Within B3PW91, B$_7$NP$_6$ (I$\bar{4}$m2) is found to have a calculated band-gap energy of 1.8 eV.

Within optB88-vdW, fluorite-type NiSi$_2$ (+6.75% shear strain between [110] and [001]) is found to have a calculated band-gap energy of 0.0 eV.

When Cu2ZnSiS4 (β) is measured, the optical gap is 3.2 eV (powder, approximate, absorption edge of α/β mixture, diffuse reflectance). kesterite Cu2ZnSiS4 (I-4) was studied in DFT-HSE06, where its calculated band-gap energy equals 3.0 eV.

Within HSEsol, AgLa$_2$Y (P4/mmm) is found to have a calculated band-gap energy of 0.0 eV.

Mg4PtZnGe2 (P-6m2) was studied in DFT-HSE06, where its calculated band-gap energy equals 0.0 eV.

BaAuZn$_2$ (R3m) was studied in DFT-HSE06, where its calculated band-gap energy equals 0.0 eV.

Within AM05, In$_2$BNSb$_2$ (Cm) is found to have a calculated band-gap energy of 0.0 eV.

Within evGW@r2SCAN, Al$_5$As$_2$Sb$_3$ (R3m) (on the lattice of Ga5As2Sb3) is found to have a calculated band-gap energy of 1.5 eV.

Hf2S (P63/mmc) (-1.5% biaxial strain in the (0001) plane) was studied in DFT-HSE06, where its calculated band-gap energy equals 0.0 eV.

Within DFT-PBEsol, Cs2CaMgP2 (P-4m2) is found to have a calculated band-gap energy of 1.4 eV.

BePb$_3$S$_4$ (I$\bar{4}$2m) was studied in DFT-HSE06, where its calculated band-gap energy equals 0.8 eV.

CsRbGeBr$_4$ (I4mm) was studied in HLE17, where its calculated band-gap energy equals 2.0 eV.

V$_2$PtS$_4$Se$_2$ (P3m1) (on the lattice of Sn2PtS4Se2) was studied in PBEsol+DMFT, where its calculated band-gap energy equals 0.0 eV.

CsAuCdSe$_2$ (Cmme) (+1.5% biaxial strain in the (001) plane) was studied in MS2, where its calculated band-gap energy equals 2.1 eV.

In experiments on unstrained BaSi2 (Pnma), the band gap is 1.3 eV. Within DFT-HSE06, trigonal BaSi$_2$ (-1.6% uniaxial strain along [11-20]) is found to have a calculated band-gap energy of 0.0 eV.

GaAlS2Se (Cm) (+0.5% biaxial strain in the (100) plane) was studied in GW (G₀W₀@HSE06), where its calculated band-gap energy equals 3.7 eV.

In experiments on unstrained InPO4 (orthorhombic, Cmcm), the band gap is 4.5 eV. Within DFT-HSE06, InPO$_4$ (I4$_1$/amd) (on the lattice of LuPO4) is found to have a calculated band-gap energy of 4.7 eV.

Within LC-ωPBE, LiPbIrH$_6$ (F$\bar{4}$3m) is found to have a calculated band-gap energy of 7.4 eV.

Ga$_2$Al$_2$N$_3$As (Cmm2) was studied in DFT-HSE06, where its calculated band-gap energy equals 0.3 eV.

Within HSE12s, rhombohedral KNbO$_3$ (R3m) (-1% biaxial strain in the (11-20) plane) is found to have a calculated band-gap energy of 3.7 eV.

Within DFT-HSE06, BaAu$_2$P$_4$ (Fddd) is found to have a calculated band-gap energy of 0.7 eV.

When ZnSe (cubic, F-43m) is measured, the band gap is 2.8 eV. Within r2SCAN+D3(BJ), ZnSe (P3m1) is found to have a calculated band-gap energy of 1.9 eV.

Within SOGGA11-X, MgZnSe$_2$ (R3m) (-3% biaxial strain in the (0001) plane) is found to have a calculated band-gap energy of 4.7 eV.

HfTiMnAu (P4mm) (on the lattice of HfTiMnNi) was studied in HSE03, where its calculated band-gap energy equals 0.0 eV.